Computed values

Formula  Space group  Case  Functional  Remark  Result
4H hexagonal Ag  -  (0001) biaxial strain, ε = -2%  optB88-vdW  -  density of states within about 0.2 eV of the Fermi level 0.270 states/eV per atom; mean Fermi velocity 14.09 10⁵ m/s; mean in-plane stress, positive in tension -4.574 GPa
AlFeMn  P4/nmm, no. 129  -  PBEsol  -  density of states within about 0.2 eV of the Fermi level 0.992 states/eV per atom; spin polarisation near the Fermi level 33.53 %; shear modulus (Hill average) 112.3 GPa; Young's modulus (Hill average) 278.7 GPa; elastic constant C11 293.7 GPa; elastic constant C12 90.28 GPa
AlAuMoTi  Pmmm, no. 47  -  vdW-DF3-opt1  -  density of states within about 0.2 eV of the Fermi level 0.654 states/eV per atom; mean Fermi velocity 3.072 10⁵ m/s
B1 InAs  -  (001) biaxial strain, ε = +1%  LDA  -  density of states within about 0.2 eV of the Fermi level 0.596 states/eV per atom; mean Fermi velocity 8.359 10⁵ m/s
VCuRh2  Fm-3m, no. 225  same cell size and shape as Rh2CuPb  HSE06  -  density of states within about 0.2 eV of the Fermi level 0.314 states/eV per atom; mean Fermi velocity 3.497 10⁵ m/s
Ga3NiPt2Y3  P-62m, no. 189  -  HSE06  doubtful  density of states within about 0.2 eV of the Fermi level 0.561 states/eV per atom
MoSiC2  R3m  -  r²SCAN  -  density of states within about 0.2 eV of the Fermi level 0.362 states/eV per atom; mean Fermi velocity 3.205 10⁵ m/s
Al2Ta  Pmmn, no. 59  -  r²SCAN+rVV10  -  density of states within about 0.2 eV of the Fermi level 0.481 states/eV per atom